DFT results

At the detailed balance with unit sticking on r2SCAN+rVV10//rev-vdW-DF2 level, the Rh(100) surface with adsorbed Rh(acac)3 (acac: acetylacetonate) (remark: the same calculation in rev-vdW-DF2 missed its lab check on binding energies) shows a lg(k_des/s⁻¹) at T = 200 °C of -18.3, a lg(k_des/s⁻¹) at T = 300 °C of -11.2 and a lg(k_des/s⁻¹) at T = 400 °C of -6.4.

According to detailed balance with unit sticking on optB88-vdW//rev-vdW-DF2, H2O on the Al-terminated (100) surface of NiAl (remark: the same calculation in rev-vdW-DF2 missed its lab check on binding energies) has a lg(k_des/s⁻¹) at T = 200 °C of 6.7, a lg(k_des/s⁻¹) at T = 300 °C of 8.2 and a lg(k_des/s⁻¹) at T = 400 °C of 9.2.